crystal; symmetry; system; theory; remark; result
W2Ta2S7Se; P3m1; -; r2SCAN+D3(BJ); -; atomic volume 19 A^3/atom
SrAsPN4; Cc; -; EV93; -; theoretical band-gap energy 3.2 eV
Zn2SeTe; R3m; +1% biaxial strain in the (0001) plane; DFT (PBEsol); without LO-TO splitting; top zone-centre optical mode 213 cm^-1
LaGaIn2O6; R-3; -; r2SCAN meta-GGA; -; formation energy per atom -2.3 eV per atom